Calculated properties

compound  system  functional  remark  IIR per cell (E ⊥ surface) [km/mol]
clean Si(111)-2×2 with adatoms  band of the Si-B stretch of BH3 bonded to Si (mixed with the motion of the slab's own bonds; one mode per cell) at the reacting site after the step B2H6(g) → BH3* + BH3(g) (at an adatom and the nearest rest atom (bare Si and bare Si)), lateral cell size 1.5 nm²  r²SCAN+rVV10  not checked against measurements; this method's intensities are noisy on Si and Ge, and weak ones by twofold or more; the product may have lower forms  2.0
a-SiO2 (4.1 OH/nm²)  band of the O-H stretch of hydrogen-bonded OH bonded to Si (the lower in wavenumber of 2 such; one mode per cell) at the reacting site after the step O-H* + SiH3(NiPr2) → O-SiH3* + HNiPr2, lateral cell size 1.5 nm²  r²SCAN+rVV10  not checked against measurements; one small patch, and a learned potential made the glass; the product may have lower forms  0.1